DFT results

At the r2SCAN+rVV10 level, a surface Cu atom (bonded to 8 Cu, and to C of the adsorbate; 0.1 Å above the adsorbate-free surface's top heavy atom; one of 4 alike) beside intact adsorbed Mo(CO)6 on adsorbate-free Cu(100) (0.99 nm⁻² coverage) (remark: at best metastable, as a reacted form is lower) shows a lower end of the Cu–Cu bond-length range of 2.52 Å, an upper end of the Cu–Cu bond-length range of 2.56 Å and a Cu–C bond length to the adsorbate of 2.03 Å.